| crystal | symmetry | functional | result |
|---|---|---|---|
| Mn1 Na1 O4 V1 | Cmcm | HSE | largest absolute integrated magnetization in any Mn atomic sphere 4.17 μB |
| C2 Fe1 Nb4 S4 | P2/m | r²SCAN | plasma energy 2.64 eV; r.m.s. Fermi speed 3.85 ×10⁵ m/s; ρ_0 × λ 28.9 ×10⁻¹⁶ Ω m²; lowest plasma frequency ω_p 1.26 eV; max. plasma freq. 3.16 eV; resistivity × MFP along the best axis 21.0 ×10⁻¹⁶ Ω m² |
| Fe1 P1 Ru1 | Pnma | r²SCAN | shortest Fe–P distance 2.20 Å; shortest Ru–P distance 2.32 Å |
| Br6 K1 Mn1 Sr1 | P-31c | r2SCAN+U+rVV10 | theoretical VBM-to-CBM gap of the insulating spin channel 4.03 eV |
| Ni1 Pt1 Rh1 V1 | I-4m2 | r²SCAN | average Bader charge of V 1.33 e; average Bader charge of Ni 0.04 e; average Bader charge of Rh -0.45 e; average Bader charge of Pt -0.93 e |
| Cr1 Ge1 O1 S1 | Amm2 | r2SCAN+rVV10 | (ρλ)_max (worst transport axis) 882 ×10⁻¹⁶ Ω m² |
| O12 Sc6 Te1 | R-3 | r²SCAN | energy separation ΔE to the next valence band 0.03 eV |
| Hf1 Mo6 O24 Tl8 | C2/m | r2SCAN shifted to the HSE06 gap | direct optical absorption onset E_onset at 1 μm⁻¹ 4.50 eV; theoretical onset energy in excess of the band gap E_g 0.09 eV; direct optical absorption onset E_onset at 10 μm⁻¹ 4.60 eV; direct-transition absorption coefficient α(589 nm) 0.00 per μm; theoretical maximum power conversion efficiency of a 0.5 μm thick solar cell from direct absorption 0.0 % |
| Cu1 Na1 Te3 U1 | Cmcm | r2SCAN+rVV10 | abs(m_spin) on U (SOC) 2.04 μB |
| Cs1 O8 Pu2 | P1 | r²SCAN | effective mass of electrons at an angle of 3° to the crystallographic a axis 36 m0 |
| Ba1 Cu2 Sn2 | C2/m | r²SCAN | average interband ε₂ between 800 and 2500 nm 16 |
| In1 Pd5 Te1 | P4/mmm | r²SCAN | Fermi-level density of states g(E_F) in the presence of SOC 0.41 per eV per atom |